Calculated properties

Calculations on Sn3Sb5 [P4mm] with PBEsol yield a DOS near E_F (about ±0.2 eV) of 0.281 states/eV per atom.
Calculations on δ-TaN [Fm-3m] with PET-OMAD-S (machine-learned potential) yield an aggregate compressional wave velocity V_P of 6.107 km s⁻¹, a S-wave velocity of the polycrystalline material of 3.140 km s⁻¹ and a Debye temperature (elastic) of 478.7 K.
Calculations on WAl₂ [I4/mmm] with PBEsol yield a DOS near E_F (about ±0.2 eV) of 0.800 states/eV per atom and an average band velocity magnitude at E_F of 3.766 10⁵ m/s.
With HSE06@PBE, we obtain for Ga₅AlP₅As [Cm] a theoretical bandgap energy of 1.22 eV.